Simulation summary

According to HSE06 hybrid DFT, interstitial Al in ZrSiO4 (space group I41/amd) (remark: this charge state isn't settled) has a d_min(Al–O), q = +3 of 1.82 angstrom, a d_min(Al–O), q = +1 of 1.69 angstrom, a d_min(Al–O), q = 0 of 1.70 angstrom, a d_min(Al–O), q = -1 of 1.71 angstrom and a d_min(Al–O), q = -3 of 1.83 angstrom.